First-principles data

At the GLLB-SC level, a sheet of HfO$_2$S$_3$SeZr shows a conduction-band effective mass of 0.87 m_e.